Calculated properties

At the PBE+D2 level, a sheet of CdI2-type MgBr2 in P-3m1 (2 layers) shows a calculated lowest direct band-gap energy E$_{dir}$ of 4.686 eV. Measurements on bulk MgBr2 (P-3m1) find a band gap of 8.2 eV.
According to HSE06@PBE, a sheet of HfSSe in P3m1, #156 (layer count 5) has a calculated lowest direct band-gap energy E$_{dir}$ of 2.433 eV.